With DFT-r2SCAN, we obtain for the Vac(O)–Si(Al) complex in sapphire (aluminum oxide) (in its lowest form at each charge) (remark: not checked against measurements) a ΔV_rel (q = -2, EF = EV) of 12.6 Å3 and a relaxation volume in charge state -2 with the Fermi level at the conduction band minimum of -3.3 Å3.
Calculations on the gas-phase DEA pathway from Se(CF3)Cl to the fragment anion CF3⁻ and its neutral counterpart SeCl with B2GP-PLYP-D3(BJ)//ωB97X-D3(BJ) (remark: not checked against measurements) yield an Eth (thermochemical, 0 K) of 0.76 eV.
Calculations on an H atom (of a hydroxyl; nearest O at 0.966 and 2.33 Å; its O has Zn at 2.02 Å (which has 4 O), Zn at 2.16 Å (5 O), In at 2.31 Å (3 O)) at interstitial H (charge -1; as a hydroxyl; nearest metals Zn at 2.6 Å, Zn at 2.6 Å, In at 2.7 Å, Ga at 2.8 Å and Ga at 3.1 Å) in amorphous InGaZnO4 of low density (4.75 g/cm³) with DFT-r2SCAN (remark: such values missed their lab check, which had only other elements; a learned potential made the glass; metals trap two of the electrons, and in HSE06 such forms are almost never as stable as charge +1) yield a ²H quadrupole coupling constant C_Q of 0.302 MHz and an EFG tensor asymmetry of 0.04.
With r2SCAN+rVV10//rev-vdW-DF2, we obtain for the (102) surface of Rh2Si (space group Pnma) (outer planes as cut: Si/Si/Si/Rh at depths of 0.0/0.1/0.2/0.4 Å, axes: 5.5 × 3.9 × 7.4 Å) (remark: not checked against measurements) a surface formation energy (at mid-range chemical potentials) of 2.6 J m-2.
With r2SCAN on HSE06 geometries, we obtain for a vacancy of Si in 3C-SiC (space group F-43m) (3C polytype, charge +1, spin 1/2, about C2v symmetry, nucleus: C with 3 Si at 1.86 to 1.87 Å, 3.44 Å from the atom with the most spin, mean of 2 alike) (remark: a lower, rearranged state exists; the state is in doubt; may be spin-contaminated; in a test radical the isotropic part was over 25% off the all-electron value) a ¹³C isotropic hyperfine parameter a_iso of -97.2 MHz and a b(¹³C) (where A∥ = a + 2b) of -41.3 MHz.
With RPBE//rev-vdW-DF2, we obtain for the (110) surface of NiSi2 (space group Fm-3m) (remark: not checked against measurements) a surface formation energy of 0.9 J m-2.
With DFT-r2SCAN, we obtain for near-interfacial V_O in an amorphous ZrO2/Al2O3 bilayer, both layers amorphous (0.1 Å into the amorphous Al2O3 from interface 1, at a site bonded to 1 Al + 2 Zr, Fermi level at the VBM of amorphous ZrO2, against O2 molecules) (remark: one site in one model; not checked against measurements) a formation energy (q = -1) of 10.46 eV and a formation energy (q = -2) of 14.71 eV.
Calculations on interstitial H at the coincidence interface of CoAl(110) with Si-terminated 3C-SiC(111) (one solute atom per 0.90 nm², matched at 8:11 surface cells, rotated by 12.4°, SiC strained by 3.1% and -3.3%) with DFT-r2SCAN (remark: this method missed its lab check; an idealized interface, with no sites tried inside the SiC; the host has moments that may be an artifact; may not be fully relaxed; the interface was relaxed in a higher electronic state; includes a transfer of charge that parted faces wouldn't have) yield a Rice-Wang change in cleavage work per impurity atom (negative when embrittling), impurity left on the SiC side of the cleaved interface of -1.41 eV and a ΔW_sep (solute on the SiC fracture surface) of -0.25 J m-2.